Simulation summary

gaseous GeMeBr, name: bromo(methyl)germanium | ωB97M-V//ωB97X-D3(BJ) | ground-state spin multiplicity (2S + 1) 1
polar orthorhombic (Pca21) Hf0.5Zr0.5O2 with Sc on 6.25% of the cation sites and compensating vacancies on 1.56% of the O sites, stress-free, one quasi-random Hf15Zr15Sc2O63 cell, uniform polarization reversal with oxygen crossing the cation planes, through Pbcm | r2SCAN+rVV10 | mean anion displacement relative to the cations 0.703 Å | average dynamical charge per anion along the switching path -2.02 e
a shorted capacitor of wurtzite AlN (0001) between Ta(110) electrodes, 8 cation planes thick, bcc Ta strained to fit the film, abrupt single-domain model, at the interface that the polarization points toward | r2SCAN+rVV10 (remark: not checked against measurements) | density of atomic contacts across the interface between film-side Al and electrode-side Ta 36.0 per nm² | minimum d(Al–Ta) across the interface (film Al, electrode Ta) 2.90 Å | mean contact distance between the film's aluminum and the electrode's tantalum atoms 3.07 Å
gas-phase ion-pair dissociation e⁻ + PdBr2 → PdBr⁺ + Br⁻ + e⁻ | PBE0-D3(BJ)//ωB97X-D3(BJ) (remark: not checked against measurements) | thermochemical onset at 0 K 7.81 eV